## Ta2SiC (P4/mmm)
optB88-vdW results
density of states within about 0.4 eV of the Fermi level: 0.458 states/eV per atom

## Co3NiSi8 (Pm-3m), Al atom occupying a Si lattice site, site fraction 1/16
revPBE results
density of states within about 0.4 eV of the Fermi level: 0.310 states/eV per atom

## Ga (Cmce), neutral Ga interstitial, 32-atom cell
MS2 results
density of states within about 0.4 eV of the Fermi level: 0.295 states/eV per atom

## C49 TiSi2 (Cmcm)
DFT-PBEsol results
density of states within about 0.4 eV of the Fermi level: 0.283 states/eV per atom

## Nb2W3 (I4/mmm)
DFT (r2SCAN) results
density of states within about 0.4 eV of the Fermi level: 0.533 states/eV per atom

## HfZr2TaS8, sheet
DFT-PBEsol results
density of states within about 0.4 eV of the Fermi level: 0.289 states/eV per atom

## Nb5VN6 (P-6)
BLYP results
density of states within about 0.4 eV of the Fermi level: 0.272 states/eV per atom

## ThZn4 (I4/mmm), neutral C interstitial, under -1.5% of biaxial strain in the (001) plane, 25-atom cell
AM05 results
density of states within about 0.4 eV of the Fermi level: 0.476 states/eV per atom

## HfNbZrTiO8 (I-4)
DFT-PBE results
remark: doubtful
density of states within about 0.4 eV of the Fermi level: 0.347 states/eV per atom
spin polarisation near the Fermi level: 29.43 %
largest spin moment on one atom: 0.397 μB

## Hf2Si (I4/mcm)
DFT-PBE results
density of states within about 0.4 eV of the Fermi level: 0.435 states/eV per atom

## Hf2ZrTi3NiAl2 (Pm)
DFT-PBE results
density of states within about 0.4 eV of the Fermi level: 1.037 states/eV per atom

## IrCu4Al5 (P4/m)
revPBE results
density of states within about 0.4 eV of the Fermi level: 0.231 states/eV per atom